First-principles data

CH₃CC* → CH₂CC* + H* on the Al-terminated RuAl(100) surface; rev-vdW-DF2 (remark: not checked against measurements); reaction energy at infinite separation of the adsorbed species: 0.25 eV
α-cristobalite SiO2(101) with 4.9 single silanols per nm², reaction O-SiMe2(NMe2)* + O3 → O-SiMe(NMe2)(CH2-OOOH)* (oxidant's insertion; following O-H* + SiMe2(NMe2)2 → O-SiMe2(NMe2)* + HNMe2; the grafted Si is bonded to one O of the surface), 1.63 nm² cell; RPBE//r²SCAN+rVV10 (remark: not checked against measurements); reaction energy ΔE, separated reactants → product: -0.84 eV; product energy referenced to the separated reactants, at the energetically preferred site found: -1.17 eV
splitting of CH₂CCHCCH* into CH₂CCHC* + CH* on the mixed nickel/silicon-terminated NiSi(111) surface; r²SCAN+rVV10//rev-vdW-DF2 (remark: not checked against measurements); reaction energy at infinite separation of the adsorbed species: 0.38 eV
NH₃(a) + Br(a) → NH₂(a) + HBr(a) on Al₃Ti(110) (Al-terminated); optB88-vdW//rev-vdW-DF2 (remark: not checked against measurements); reaction energy at infinite separation of the adsorbed species: 1.00 eV
formation of N* and O* from NO* on the Si-terminated PtSi(011) slab (bulk lattice parameters b < a < c); rev-vdW-DF2 (remark: not checked against measurements; the surface itself rearranges); reaction energy at infinite separation of the adsorbed species: -1.65 eV
SiCl₂CH₃* → SiClCH₃* + Cl* on W(110); rev-vdW-DF2 (remark: not checked against measurements); reaction energy at infinite separation of the adsorbed species: -0.43 eV
model Ru native oxide: disordered RuO₂ overlayer on Ru(0001), 3.8 OH per nm², reaction [C2H3O2]* + HfCl4 → Cl* + [C2H3O2]HfCl3* at a full inhibitor layer of acetic acid (bound by AcOH + OH* → C2H3O2* + H2O; 3.8 per nm²), surface cell area 1.57 nm²; r²SCAN+rVV10 (remark: not checked against measurements; one patch of a glass that a learned potential made; other bonds change too); energy of the adsorbed products relative to the separated reactants: -0.40 eV
clean Si(001)-2×1 with rebonded SB steps, reaction SbH3(g) → SbH2* + H* (dissociative adsorption) at two neighbouring rebonded atoms at a step's foot (bare Si and bare Si), 4.73 nm² cell; RPBE//r²SCAN+rVV10 (remark: not checked against measurements; a structure isn't fully relaxed; its electronic state is in doubt; the steps were kept buckled, though a level form with spins is lower in some methods); reaction energy ΔE, separated reactants → product: -2.09 eV